DFT results

With DD-r2SCANH+SOC, we obtain for 2H-YCuO2 (P6_3/mmc, #194) (+3.6% [11-20]/[1-100] shear strain) a calculated Eg^dir of 4.642 eV.

With DFT (PBEsol), we obtain for HfSnO4 (P2_1/c, #14) a shear modulus (VRH average) of 94.73 GPa, a Hill-averaged Young's modulus of 246.9 GPa, a Hill-averaged Poisson ratio of 0.303, a polycrystalline longitudinal elastic wave velocity vl of 6.427 km s⁻¹ and a transverse wave speed cT in a polycrystalline solid of 3.415 km s⁻¹.

With DFT (r2SCAN), we obtain for MnNi5 (Cmmm) (+2.25% shear strain between [100] and [010]) a mean nearest-neighbour (NN) spacing of 2.448 Å, a minimum first-shell distance around Mn of 2.475 Å and a first-shell Mn bond distance (max.) of 2.531 Å.

With DFT (LDA), we obtain for TcPd2PtO6 (Cmmm, #65) (remark: doubtful: it includes the strain energy of another functional's geometry) a formation energy per atom of -0.93 eV per atom.

Calculations on WNi8 (I4/mmm, #139) with MACE-MPA-0 (machine-learned potential) yield a c44 of 127.8 GPa, a Hill-averaged Poisson ratio of 0.304, a polycrystalline longitudinal elastic wave velocity vl of 5.645 km s⁻¹, a transverse wave speed cT in a polycrystalline solid of 2.993 km s⁻¹ and a θD^el of 442.8 K.

Calculations on Gd2Si2O7 (C2/m) (+1.5% biaxial strain in the (100) plane, other dimensions held) with DFT (PBEsol) yield a lowest optical phonon frequency at Γ (imaginary shown as negative) of 79.09 cm⁻¹.

With rSCAN, we obtain for SnHfO3 (R-3c) a formation energy per atom of -2.61 eV per atom.

Calculations on TaPt (Pmma, #51) (+2% axial strain along [001] at fixed cross-section) with DFT (PBEsol) (remark: without LO-TO splitting) yield a top zone-centre optical mode of 176 cm⁻¹.